DFT results

ordered Sn0.25Ge0.25Si0.5O2 [No. 6] by PBE+D3(BJ) (remark: doubtful: it includes the strain energy of another functional's geometry) => enthalpy of mixing ΔH_mix from the Pmn21 end members SnSiO4 and GeSiO4 17.52 meV per atom